DFT results

Within r2SCAN+rVV10, polar orthorhombic (Pca21) ZrO2 with Lu on 6.25% of the cation sites and compensating vacancies on 1.56% of the O sites ((111) film at 0% biaxial strain, one quasi-random Zr30Lu2O63 cell, single domain, axis 1 the long one and 3 along the polarization as counted from fluorite) (remark: not checked against measurements) is found to have an elastic constant C44 of 81 GPa, an elastic constant C55 of 79 GPa and an elastic constant C66 of 113 GPa.

A Ga atom (neighbours O at 1.82, 1.84 and 1.91 Å; H at 1.62 Å; nearest metal Zn at 3.03 Å; 1.62 Å from the defect) at an O vacancy holding one H (charge 0; as H on metal; the missing O was bonded to 3 Ga; nearest metals Ga at 1.7 Å, Ga at 2.2 Å, Ga at 2.3 Å, Zn at 3.2 Å and Ga at 3.5 Å) in amorphous Ga-Zn oxide (Ga:Zn = 5:1) was studied in HSE06 on r2SCAN geometries (remark: not checked against measurements; a learned potential made the glass; this method's Ga and In couplings were 30 to 70% too small in two measured radicals; the isotropic part lacks core polarization; this form is never the stable one in HSE06), where its isotropic ⁶⁹Ga hyperfine coupling equals 786 MHz, its principal ⁶⁹Ga hyperfine value (smallest in size) equals 756 MHz, its principal ⁶⁹Ga hyperfine value (middle in size) equals 757 MHz and its principal ⁶⁹Ga hyperfine value (largest in size) equals 845 MHz.

Zr on Zn's site in ZnInGaO4 (space group R3m) was studied in r2SCAN with HSE06 band edges + a hydrogenic model with r2SCAN's band mass (remark: less sure for a partly filled d or f shell; the host's gap may be too narrow), where its transition level above valence band (+2/+1) equals 2.92 eV, its transition level below conduction band (+2/+1) equals 0.11 eV, its transition level above valence band (+1/0) equals 3.00 eV and its transition level below conduction band (+1/0) equals 0.03 eV.

a free-standing (101) film of 5 cation layers cut from tetragonal (P42/nmc) ZrO2 (indexed on a 3.6 × 3.6 × 5.2 Å cell, with 4 × (O replaced by NH) on each face per 45 Å² cell) was studied in r2SCAN+rVV10 (remark: the same calculation in HSE06 missed its lab check; sensitive to the arrangement of H; the k-mesh can miss a band edge), where its ionisation energy (from the bulk band edge, mean of both faces) equals 5.96 eV.

an adsorbed Co monomer at a type-B step (triangular microfacet) on Cu(111) was studied in transition-state theory on RPBE with r2SCAN+rVV10's prefactor (remark: the same calculation in r2SCAN+rVV10 missed its lab check on barriers; only a scale, as the barrier is under 3 kT), where its rate per path of hopping on the terrace (25 °C) equals 3.8e+11 s⁻¹, its rate per path of hopping on the terrace (100 °C) equals 5.3e+11 s⁻¹, its rate per path of hopping on the terrace (250 °C) equals 7.9e+11 s⁻¹ and its rate per path of hopping on the terrace (400 °C) equals 9.8e+11 s⁻¹.

Within r2SCAN molecular dynamics, the recoil ejection of HfF from the surface of initially bare monoclinic HfO2(-111), then modified (O replaced by 2 F: 0.8 per nm²) (kick along the outward normal to the group HfF as a whole with ligands that it shared with its neighbours, which has 5 Hf-O, 1 Hf-F and 1 F-Hf bonds to the surface and whose Hf lies 1.23 Å below the highest atom, 1.31 nm² cell at 0 K, one trajectory after a recoil of 19.28 eV) (remark: may be off, as the trajectory didn't conserve energy well) is found to have a gain in potential energy (at 13.57 fs) of 2.11 eV, a gain in potential energy (at 24.88 fs) of 4.31 eV, a gain in potential energy (at 39.9 fs) of 7.12 eV, a gain in potential energy (at 56.87 fs) of 9.51 eV, a gain in potential energy (at 79.72 fs) of 10.50 eV and a gain in potential energy (at 109.13 fs) of 11.47 eV.

Mg_Ga near the a-SiO₂/a-InGaZnO₄ interface (model 2) (3.9 Å into the a-InGaZnO₄ from interface 1) was studied in HSE06 (remark: one site in one model; shallow levels aren't counted), where its stable charge with the Fermi level at the VBM of amorphous InGaZnO4 equals 1 e and its stable charge with the Fermi level at the CBM of amorphous InGaZnO4 equals -1 e.

AuMg₃ (space group #194) (structure optimized with r2SCAN) was studied in PBEsol + Boltzmann transport with a constant mean free path (remark: the same calculation in r2SCAN missed its lab check), where its ordinary weak-field Hall coefficient at 295 K (negative if electron-like) (field along a) equals 2.91 ×10⁻¹⁰ m³/C, its ordinary weak-field Hall coefficient at 295 K (negative if electron-like) (field along c) equals 1.21 ×10⁻¹⁰ m³/C and its ordinary weak-field Hall coefficient at 295 K (negative if electron-like) (averaged over directions) equals 2.34 ×10⁻¹⁰ m³/C.

the CH₃OH* + O* → CH₃O* + OH* step on the (110) surface of Mo was studied in harmonic transition-state theory on RPBE//rev-vdW-DF2 (remark: a lower minimum lies just before the saddle), where its log10 of the forward rate constant in s⁻¹ (200 °C, per site at unit coverages) equals 9.0, its log10 of the forward rate constant in s⁻¹ (300 °C, per site at unit coverages) equals 9.5 and its log10 of the forward rate constant in s⁻¹ (400 °C, per site at unit coverages) equals 9.9.

Within r2SCAN-D4//ωB97X-D3(BJ), gaseous RhS2 (name: rhodium disulfide) (remark: not checked against measurements; a ground state's spin is unsure; a species has a lower, rearranged form) is found to have an adiabatic ionization energy (the cation is rearranged) of 7.63 eV and a vertical electron affinity of 2.56 eV.

Within LDA, antipolar orthorhombic (Pbca) HfO₂ doped with 6.25 cat.% Ni, charge-compensated by oxygen vacancies on 3.12% of the O sites (unstressed, disorder represented by a single Hf₃₀Ni₂O₆₂ quasirandom cell) (remark: not checked against measurements) is found to have an energy relative to the polar Pca21 phase of -9.4 meV per formula unit.

the ligand exchange [Ti(OH)₄(H₂O)₂] + C₃H₄O₄ → [TiO(C₃H₂O₄)(H₂O)₃] + 2 H₂O in water (ligand, in any protonation state: malonate) was studied in ωB97M-V/C-PCM//B3LYP-D4 with no outer waters (remark: not checked against measurements, and ωB97M-V/SMD's mean absolute error on binding constants is 8.1 log units), where its log10 of the equilibrium constant at 25 °C equals 5.5.